DFT results

| Compound | Space group | Case | Method | Remark | Result |
|---|---|---|---|---|---|
| LiNbO3-type lithium tantalate | - | molybdenum interstitial defect (Mo$_\text{i}$) | r²SCAN | the spin is unsure; a lower state may be missing | unpaired electrons (charge 0) 0.0 |
| Bi on Se's site in free-standing monolayer 2H-WSe2 | - | - | HSE06 | not checked against measurements | formation energy when neutral (from solid Bi and solid Se) 2.67 eV |
| H$_3$PO$_4$-induced splitting of B(OH)$_2$-NHSiH$_3$ (SiBN model cluster) at its B–N bond under aqueous conditions | - | 3 further explicit waters, etchant at 1 mol/L, associative path | PBE0-D3(BJ)/SMD//B3LYP-D4 | this method missed its lab check | Gibbs energy barrier at 25 °C (largest rise from the reactants or any minimum reached first) 50.8 kJ/mol; log10 of the Eyring rate per bond in s⁻¹ (25 °C, 1 mol/L of etchant) 3.9 |
| gas-phase ion-pair formation e⁻ + IrCp(C4H6) → Ir(C4H6)⁺ + Cp⁻ + e⁻ | - | ligand: butadiene | B2GP-PLYP-D3(BJ)//ωB97X-D3(BJ) | not checked against measurements | thermochemical threshold energy at 0 K 10.07 eV |
| amorphous HfO$_2$ with 6.7 OH/nm² | - | reaction O-H* + benzaldehyde → O-(benzaldehyde·H)*, 1.19 nm² cell, gas at 10 Pa | transition-state theory on ωB97M-V//r2SCAN+rVV10 | r2SCAN+rVV10 missed its lab check on sticking probabilities; one patch of a glass that a learned potential made; the product can fall back, so it assumes a further step that takes 1 s; with estimated vibrations | log10 of the net rate per site in s⁻¹, ignoring competing reactions (150 °C) -8.2; log10 of the net rate per site in s⁻¹, ignoring competing reactions (250 °C) -7.6; log10 of the net rate per site in s⁻¹, ignoring competing reactions (350 °C) -8.6; log10 of the net rate per site in s⁻¹, ignoring competing reactions (450 °C) -9.5 |
| zinc-blende GeSi | F$\bar{4}$3m, cubic | phosphorus-on-germanium substitution (PGe), ordered model, charge +1, no free-carrier scattering, 1e20 defects/cm³ | HSE06 (partly with r2SCAN force constants) + T-matrix and Boltzmann transport | the same calculation in r2SCAN missed its lab check on dopants that give free carriers; the real, disordered material conducts heat much less well | reduction of the lattice thermal conductivity at 300 K 30 %; added thermal resistivity at 300 K 3.2 m K/kW |
| aqueous reaction SiH(OH)$_2$-NHSiH$_3$ + OH⁻ (Si–N scission, SiN_x cluster model) | - | 3 further explicit waters, etchant at 1 mol/L, an alternative to the lowest path found, associative path | DLPNO-CCSD(T)/CBS//B3LYP-D4 plus ωB97M-V/SMD solvation | this method missed its lab check; ωB97M-V's Si-N barriers are far below those from measured etch rates | Gibbs energy barrier at 25 °C (largest rise from the reactants or any minimum reached first) 52.8 kJ/mol |
| gas-phase dissociative ionization e⁻ + SnH3(NHMe) → SnH2(NHMe)⁺ + H + 2 e⁻ | - | - | B2GP-PLYP-D3(BJ)//ωB97X-D3(BJ) | not checked against measurements | thermochemical threshold energy at 0 K 9.63 eV |
| polar orthorhombic (Pca21) ZrO2 | - | (111) film at -2% biaxial strain, uniform polarization reversal with oxygen crossing the cation planes, through Pbcm | LDA | the same calculation in r2SCAN+rVV10 missed its lab check; real films switch at far lower fields | intrinsic coercive field from the path's steepest slope (forward) 13.4 MV/cm; intrinsic coercive field from the path's steepest slope (backward) 13.4 MV/cm |
| C substituting for Si at the coherent interface of C54 TiSi2(001) with O-terminated α-quartz SiO2(0001) | - | substituting on the most open Si site, one solute atom per 0.59 nm², matched at 1:1 surface cells, rotated by 0.1°, SiO2 strained by -2.9% and -3.4%, with a the shortest axis and c the longest | r²SCAN | not checked against measurements; an idealized interface, with no sites tried inside the SiO2; the solute relaxes over 1 Å off that site | segregation energy from a substitutional site in bulk TiSi2 (negative if bound) -1.42 eV |
| Sc-doped antipolar orthorhombic Pbca Hf$_{0.5}$Zr$_{0.5}$O$_2$ with 6.25% Sc on the cation sites and 1.56% charge-compensating O vacancies on the O sites | - | clamped to the polar phase's (111) plane at -2% biaxial strain, in its own lowest orientation, one quasi-random Hf15Zr15Sc2O63 cell | LDA | not checked against measurements | energy relative to the polar Pca21 film -16.6 meV per formula unit |
| indium zinc oxide (amorphous, 1 In per 1 Zn) | - | O atom (neighbours Zn at 2.14 Å (which has 4 O), In at 2.22 Å (5 O), In at 2.26 Å (6 O), In at 2.28 Å (6 O); 3.08 Å from the defect) at an O vacancy (charge +1; the missing O was bonded to 4 In; nearest metals In at 1.9 Å, In at 2.2 Å, In at 2.7 Å, In at 2.7 Å and Zn at 3.1 Å) | LAK on r2SCAN geometries | not checked against measurements; a learned potential made the glass; it may ionize in a larger cell; this form is never the stable one in HSE06 | isotropic ¹⁷O hyperfine coupling -46.3 MHz; principal ¹⁷O hyperfine value (smallest in size) -37.5 MHz; principal ¹⁷O hyperfine value (middle in size) -37.5 MHz; principal ¹⁷O hyperfine value (largest in size) -63.9 MHz |
| SiH$_4$ adsorbed on AlN(0001) with 3/4 ML F (three F per four top Al atoms) | - | coverage 1.00 per nm², intact | r2SCAN+rVV10 | the slab has an unscreened polarization field; a bond of the surface opens | net Bader charge on the adsorbate 0.06 e; vacuum level shift on adsorption 0.30 eV |
| amorphous Al$_2$O$_3$ with 7.2 OH/nm² | - | reaction [C5H7O2]* + Hf(NMe2)4 → NMe2* + [C5H7O2]Hf(NMe2)3* (Hf(NMe2)4 = tetrakis(dimethylamido)hafnium) at a full inhibitor layer of acetylacetone (enol) (bound by Hacac + OH* → C5H7O2* + H2O; 3.6 per nm²), 1.11 nm² cell | ωB97M-V//r2SCAN+rVV10 | not checked against measurements; one patch of a glass that a learned potential made; the slab has a lower form | reaction energy (from the separated reactants to the adsorbed products) 0.04 eV |
| one additional O atom incorporated in an amorphous Mo$_2$C matrix | - | in one cell, at the most stable site, with nearby atoms Mo 2.06, Mo 2.08, Mo 2.16, Mo 2.21, Mo 2.37 Å away, without zero-point energy | RPBE on rescaled r2SCAN geometries | not checked against measurements; a learned potential made the glass | solution energy at the most stable site (per atom, from triplet O2 gas) -1.93 eV |
| gaseous SiCl2(OH)2⁻ | - | doublet, anion of: dichlorodihydroxysilane | ωB97X-D3(BJ) | - | zero-point energy 0.863 eV; lowest harmonic wavenumber 104 cm-1; highest harmonic wavenumber 3864 cm-1 |
| elementary step CH$_3$C(O)CHCHCHCH* + O* → CH$_2$C(O)CHCHCHCH* + OH* on Rh(111) | - | - | optB88-vdW//rev-vdW-DF2 | the same calculation in rev-vdW-DF2 missed its lab check; the barrier may be too low, as DFT didn't follow the whole path | activation barrier from the separately adsorbed reactants 1.08 eV |
| the aqueous cleavage of the Hf-N bond of Hf(OH)3-NH2 (a cluster model of the oxidised surface of a nitride of Hf) by HF2⁻ | - | 3 further explicit waters, etchant at 1 mol/L, a path on which the metal first binds the new group | r2SCAN-D4/SMD//B3LYP-D4 | this method missed its lab check; includes the metal's uptake of water; the metal may hold too few waters | Gibbs energy of the reactant complex relative to the separated reactants (25 °C) -119.2 kJ/mol; Gibbs energy of the first transition state relative to the separated reactants (Hf-F forms, 25 °C) -87.7 kJ/mol; Gibbs energy of the first intermediate relative to the separated reactants (with the bond whole and a new group other than water on the metal, 25 °C) -155.4 kJ/mol; Gibbs energy of the second transition state relative to the separated reactants (Hf-F forms, 25 °C) -113.0 kJ/mol; Gibbs energy of the second intermediate relative to the separated reactants (with the bond whole and a new group other than water on the metal, 25 °C) -184.7 kJ/mol; Gibbs energy of the third transition state relative to the separated reactants (Hf-N breaks, 25 °C) -135.5 kJ/mol |
| gas-phase bond fission of FeF(CO)$_2$ yielding Fe(CO)$_2$ + F | - | - | ωB97M-V//ωB97X-D3(BJ) | not checked against measurements; the double hybrid and the other functionals disagree; a ground state's spin is unsure | bond dissociation energy at 0 K 5.10 eV |
| 4H-silicon carbide | P6$_3$mc, hexagonal | nitrogen interstitial defect (N$_\text{i}$), 4H polytype, charge 0, spin 1/2, about Cs symmetry | DD-PBE0 on HSE06 geometries | - | net spin on all the C atoms 0.81 electrons; net spin on all the N atoms 0.07 electrons; net spin on all the Si atoms 0.12 electrons |
| O vacancy in amorphous In–Ga–O with a cation ratio In:Ga of 2:1 | - | 180-atom sample no. 5 | HISS + transition-state theory with r2SCAN prefactors | a learned potential made the glass; not checked against measurements; corrected for the glass's own relaxation | activation energy of the defect's diffusivity (charge +2, 100 to 400 °C) 1.03 eV; log10 of the diffusivity's Arrhenius prefactor in cm²/s (charge +2, 100 to 400 °C) -2.4 |
| gaseous WFCl4 | - | name: tetrachlorofluorotungsten | binary-encounter-Bethe (BEB) theory on Hartree-Fock orbitals with an ωB97M-V threshold | not checked against measurements; Hartree-Fock's electronic state may differ from DFT's | electron-impact ionization rate coefficient (Maxwellian electrons, kT = 2 eV) 2.2e-16 m³/s; electron-impact ionization rate coefficient (Maxwellian electrons, kT = 3 eV) 2.2e-15 m³/s; electron-impact ionization rate coefficient (Maxwellian electrons, kT = 5 eV) 1.7e-14 m³/s; electron-impact ionization rate coefficient (Maxwellian electrons, kT = 10 eV) 1e-13 m³/s |
| one Pd atom on free-standing pristine monolayer 1H-TaS2 | - | - | r2SCAN+rVV10 on rev-vdW-DF2 geometries | not checked against measurements; noisy, as this method makes the sheet falsely magnetic | barrier to pass through the sheet from where it lands 3.47 eV |
| titanium aluminide (TiAl) | P4/mmm, tetragonal | shear displacement of 1/6[11$\bar{2}$] across the (111) slip plane, under 3% compressive strain along the plane's normal, counting the work against that constant stress | r²SCAN | not checked against measurements; a lower, probably false magnetic state was set aside | unstable stacking fault energy (relaxed only along the normal) 428 mJ/m²; fraction of the slip at the energy's maximum (relaxed only along the normal) 0.6; fault energy after the whole slip (relaxed only along the normal) 192 mJ/m² |